Formula & System & Theory & Remark & Morse-corrected vibrational frequency [cm⁻¹] \\
\hline
Q³ α-cristobalite SiO$_{2}$(101) surface (4.9 SiOH nm⁻²) & band of the O-H stretch of weakly hydrogen-bonded OH bonded to Si (mixed with the O-H stretch of weakly hydrogen-bonded OH bonded to La and Si; one mode per cell) at the reacting site after the step La-O-H* + Hf(NMe2)4 → La-O-Hf(NMe2)3* + HNMe2 (earlier: LaCp3 binds at O-H and loses Cp as CpH, then H2O replaces the grafted group's Cp with OH, releasing CpH (twice)), in-plane cell area of 1.6 nm² & r²SCAN+rVV10 & such values missed their lab check in r2SCAN+rVV10; other bonds also changed, which the equation doesn't show; the product may have lower forms; rough for a hydrogen-bonded group & 3492 \\